Q: What does LAK on r²SCAN geometries give for an In atom (bonded to 5 O and 1 H; to 6 O without the defect; 2.03 Å from the defect) at an O vacancy holding one H (charge +1; as H on metal; the missing O was bonded to 3 In and 1 Ga; nearest metals Ga at 1.9 Å, In at 2.3 Å, In at 2.4 Å, In at 2.5 Å and In at 3.0 Å) in amorphous InGaZnO4 of low density (5.53 g/cm³) (remark: such values missed their lab check, which had only other elements; a learned potential made the glass)?
A: The C_Q(¹¹⁵In) is 150 MHz.

Q: What does transition-state theory on r²SCAN+rVV10 (no better than guessing on published processes) give for the initial uptake of tetrakis(dimethylamido)hafnium after the inhibitor (dimethylamino)trimethylsilane (100 Pa; a full layer wherever it stays) on bare W(110) versus bare amorphous Al2O3 (10 Pa precursor partial pressure) (remark: this method missed its lab check on sticking probabilities; first steps on ideal surfaces, not a film's selectivity; one patch of a glass that a learned potential made; this approach missed its lab check on selectivity; uptake on W(110) may be too high; uptake on bare Al2O3 may be too high)?
A: The log10 of the uptake rate on W(110) over that on bare Al2O3 (150 °C) is -0.7.

Task: estimate the r²SCAN+rVV10 result for Pd_6 on clean monoclinic HfO2(-111) (lowest-energy structure found, unreacted with the surface) (remark: this method missed its lab check; rests on an intact structure that is metastable against reacting with the surface; this method wrongly makes the bulk metal magnetic).
Answer: formation energy per atom with respect to bulk metal 1.33 eV

Task: estimate the ωB97M-V without VV10//ωB97X-D3(BJ) result for gaseous SiH2(NCMe) (name: (acetonitrile)dihydridosilicon).
Answer: μ 7.50 D

Task: estimate the DFT-r2SCAN result for Ta_Al at the Σ3 (112)[1-10] STGB in CsCl-type NiAl (substitutional at the most compressed Al site, one solute per 0.80 nm²) (remark: not checked against measurements).
Answer: impurity segregation energy with respect to a substitutional lattice site in bulk NiAl (negative if bound) -0.07 eV

Q: What does PBE0-D3(BJ)//ωB97X-D3(BJ) give for Cl⁻ production by DEA to gas-phase PFCl with PF as the neutral fragment (remark: not checked against measurements)?
A: The E_th (thermochemical, 0 K) is 0.04 eV.

Q: What does r²SCAN+rVV10 give for the polar Pca2₁ phase of HfO2 with 9.38 cat.% Co and compensating vacancies on 4.69% of O sites (fully relaxed Hf29Co3O61 supercell, one special quasi-random structure) (remark: not checked against measurements)?
A: The average high-frequency dielectric constant ε_∞ is 4.71.

Q: What does PBE0-D3(BJ) give for the gas-phase reaction Mo(NtBu)2(NMe2)2 + H2O → Mo(NtBu)2(NMe2)(OH) + HNMe2 (remark: not checked against measurements; the barrier from the reactants' complex may be much higher)?
A: The ΔH^‡ at 298 K for one step, referenced to isolated reactants is 9.3 kJ/mol and the activation entropy ΔS‡ at 298 K and 1 bar, elementary step, referenced to the isolated reactants is -172 J/(mol K).